compound	symmetry	system	method	remark	result
Ga$_{2}$TeSe$_{2}$	No. 109	-	the study of doping limits (r2SCAN, against HSE06's band edges)	-	CBM energy minus n-type Fermi-level pinning energy 0.25 eV
CoPt$_{2}$	No. 139	-	r2SCAN	-	calculated density 17.73 g/cm3; formation energy with respect to competing phases -13 meV per atom; cohesive energy 5.52 eV/atom; density of states at the Fermi level 0.63 per eV per atom
Mg2GaPN4	Pmn21	-	HSE06	-	calculated minimum direct energy gap 4.09 eV
Y$_{3}$MnCo$_{8}$	No. 166	-	r2SCAN	-	average surface energy γ$_{avg}$ of the Wulff particle 1.664 J/m²; relative area of the most exposed facet family in the Wulff construction 30 %; flatness of the minimum-surface-energy crystal shape 1.04; elongation of the crystal's equilibrium form 1; Wulff shape sphericity Ψ 0.96; nanoparticle formation energy (size 5 nm) 0.097 eV/atom
BiAsSe$_{3}$	No. 160	-	r2SCAN+rVV10	-	shear modulus G 20 GPa; Young's modulus 51 GPa
Cu$_{2}$ZnIn$_{2}$S$_{5}$	No. 122	-	r2SCAN+rVV10	-	formation energy from the elements -0.7 eV/atom
Ba3FeN3	P63/m	(0001) surface, slab: large	RPBE	relaxed again to an a axis 7% longer than its try's	RPBE ΔE$_{ads}$(*H) -0.64 eV
Mg$_{8}$V$_{5}$O$_{16}$	No. 2	-	r2SCAN	-	magnetic moment per atom 0.0 μ_B/atom